{"formula": "tetragonal WSi2", "case": "uniaxial [001] strain of -3.6%, laterally clamped", "xc": "GGA-PBE", "mean density of states in a window of roughly ±0.2 eV centred on E_F [states/eV per atom]": 0.080, "energy relative to the unstrained structure [meV/atom]": 34.01, "tension-positive uniaxial stress [GPa]": -22.68}
{"formula": "Heusler Ni2MnSb", "sg": "Fm-3m", "xc": "GGA-PBEsol", "mean density of states in a window of roughly ±0.2 eV centred on E_F [states/eV per atom]": 0.545, "mean carrier speed at the Fermi energy [10⁵ m/s]": 4.567, "spin polarization P close to the Fermi level [%]": -9.41, "maximum local spin moment [μ_B]": 3.478, "orientationally averaged unscreened plasma frequency [eV]": 5.300, "direction-averaged resistivity scaling figure of merit (ρ_0λ) [10⁻¹⁶ Ω m²]": 9.865}
{"formula": "Sr2ZrNbO6", "sg": "P4/mmm", "case": "at 2 gigapascals", "xc": "DFT-LDA", "mean density of states in a window of roughly ±0.2 eV centred on E_F [states/eV per atom]": 0.197}
{"formula": "PdNi2", "sg": "C2/c", "case": "+1.6% (010) biaxial strain, out-of-plane dimension fixed", "xc": "GGA-PBEsol", "mean density of states in a window of roughly ±0.2 eV centred on E_F [states/eV per atom]": 1.663, "spin polarization P close to the Fermi level [%]": -81.44, "maximum local spin moment [μ_B]": 0.797, "energy relative to the unstrained structure [meV/atom]": 8.557, "mean in-plane stress (negative in compression) [GPa]": 7.451}
{"formula": "simple cubic Si", "xc": "DFT-LDA", "mean density of states in a window of roughly ±0.2 eV centred on E_F [states/eV per atom]": 0.416, "mean carrier speed at the Fermi energy [10⁵ m/s]": 13.55}
{"formula": "FePtPdNi", "sg": "Pmmm", "xc": "WC", "mean density of states in a window of roughly ±0.2 eV centred on E_F [states/eV per atom]": 0.861, "mean carrier speed at the Fermi energy [10⁵ m/s]": 3.178, "spin polarization P close to the Fermi level [%]": -53.15, "maximum local spin moment [μ_B]": 3.145}
{"formula": "TiPtS2Se2", "sg": "C2/m", "xc": "vdW-DF-C09", "remark": "doubtful", "mean density of states in a window of roughly ±0.2 eV centred on E_F [states/eV per atom]": 0.179}
{"formula": "PtCu3Al6", "sg": "Pm", "xc": "GGA-PBEsol", "mean density of states in a window of roughly ±0.2 eV centred on E_F [states/eV per atom]": 0.266}
{"formula": "TiMoGeSi3", "sg": "C2", "case": "(001) in-plane biaxial strain of -1.5%", "xc": "RPBE", "mean density of states in a window of roughly ±0.2 eV centred on E_F [states/eV per atom]": 0.420, "energy relative to the unstrained structure [meV/atom]": 5.707, "mean in-plane stress (negative in compression) [GPa]": -4.378}
{"formula": "Pb2Si3", "sg": "C2/m", "xc": "DFT-LDA", "mean density of states in a window of roughly ±0.2 eV centred on E_F [states/eV per atom]": 0.097}
{"formula": "Hf2P", "sg": "P-62m", "xc": "r2SCAN meta-GGA", "mean density of states in a window of roughly ±0.2 eV centred on E_F [states/eV per atom]": 0.594}
{"formula": "NbPtS2Se2", "sg": "P3m1", "xc": "r2SCAN meta-GGA", "mean density of states in a window of roughly ±0.2 eV centred on E_F [states/eV per atom]": 0.441}
{"formula": "MnBi", "sg": "P6_3/mmc", "case": "(0001) in-plane biaxial strain of +2.4%", "xc": "DFT-LDA", "mean density of states in a window of roughly ±0.2 eV centred on E_F [states/eV per atom]": 0.613, "mean carrier speed at the Fermi energy [10⁵ m/s]": 4.649, "spin polarization P close to the Fermi level [%]": -0.02, "maximum local spin moment [μ_B]": 3.297, "experiment": "unstrained MnBi (P63/mmc): ordered moment 3.8 μB (powder, for Mn, 293 K, form factor extrapolated to H = 0, neutron diffraction)"}
{"formula": "Rb3Ag3Bi2", "sg": "P-6m2", "case": "cell parameters taken from K3Ag3Bi2", "xc": "GGA-PBEsol", "mean density of states in a window of roughly ±0.2 eV centred on E_F [states/eV per atom]": 0.168}
{"formula": "VGe2Sb", "sg": "R3m", "xc": "DFT-LDA", "mean density of states in a window of roughly ±0.2 eV centred on E_F [states/eV per atom]": 0.821, "mean carrier speed at the Fermi energy [10⁵ m/s]": 2.376}
{"formula": "Pd4GeSi", "sg": "P-6m2", "case": "at 2.5 gigapascals", "xc": "GGA-PBEsol", "mean density of states in a window of roughly ±0.2 eV centred on E_F [states/eV per atom]": 0.460}